Computed values

Within mBEEF, a sheet of YTeBr (Pmmn) (1 layer) is found to have an IP of 5.99 eV.
A neutral Se monovacancy (V_Se) in a sheet of BiSeBr (36-atom simulation cell) was studied in DFT (PBEsol) (remark: doubtful), where its IP equals 5.80 eV.